Simulation summary

Task: estimate the r2SCAN + spin-orbit coupling result for B2MnTa (Pnma).
Answer: Ta orbital magnetic moment (spin quantization axis along c) -0.025 μB and orbital moment μ_L of Mn for spins parallel to the a axis 0.029 μB

Q: What does r2SCAN + spin-orbit coupling give for Zr2FeCo3 (P63/mmc)?
A: The Zr orbital magnetic moment (spin quantization axis along c) is -0.007 μB, the Zr orbital moment for magnetization along [120] is -0.009 μB and the Fe orbital moment for magnetization along [120] is 0.048 μB.

Q: What does r2SCAN + spin-orbit coupling give for CrNiIr (Imm2)?
A: The Ir orbital magnetic moment (spin quantization axis along c) is 0.009 μB, the Cr orbital moment for magnetization along [110] is 0.023 μB, the Ni orbital moment for magnetization along [110] is 0.000 μB and the Ir orbital moment for magnetization along [110] is 0.013 μB.

Task: estimate the r2SCAN + spin-orbit coupling result for Hf2NiV (P4/mmm).
Answer: Ni orbital magnetic moment (spin quantization axis along c) -0.005 μB

Task: estimate the r2SCAN + spin-orbit coupling result for FePd5Pt6 (Cmmm).
Answer: Fe orbital magnetic moment (spin quantization axis along c) 0.075 μB and orbital moment μ_L of Fe for spins parallel to the a axis 0.078 μB

Task: estimate the r2SCAN + spin-orbit coupling result for C12H14MnN4O14 (P-1).
Answer: m_orb(Mn) for M ∥ [0.16 −0.71 1] -0.005 μB and m_orb(Mn) for M ∥ [0.01 1 0.27] -0.002 μB

Q: What does r2SCAN + spin-orbit coupling give for CMn2Si2Y (P4/mmm)?
A: The Mn orbital moment for magnetization along [110] is 0.015 μB and the Mn orbital magnetic moment (spin quantization axis along c) is 0.007 μB.

Q: What does r2SCAN + spin-orbit coupling give for IrO5Sr2 (Pnma)?
A: The orbital moment μ_L of Ir for spins parallel to the a axis is -0.028 μB and the Ir orbital magnetic moment (spin quantization axis along c) is -0.033 μB.